Q: What does r2SCAN give for NiSmSb (space group #216)?
A: The electron effective mass for density of states calculations is 2.9 mₑ, the 300 K effective density of conduction-band states NC is 1.2e+20 cm^-3, the splitting between the lowest and second-lowest conduction bands is 2.26 eV, the mh* is 0.35 mₑ, the mdh* is 1.1 mₑ and the valence-band effective DOS at 300 K is 2.8e+19 cm^-3.